Crystal; Symmetry; Theory; Result
RbI2Br; P213; r2SCAN+rVV10; formation energy -0.98 eV per atom
Sm₂NbN₃; P-3m1; GGA-PBE; volume 13.9 Å³ per atom
PdSi₂Se₅; Pm; HSE06 hybrid DFT; computed least direct gap 1.64 eV
SrMgGe; Pnma; GGA-PBE; "density 3.90 g/cm³; cohesive energy 2.82 eV/atom; states at Fermi level 0.02 per eV per atom"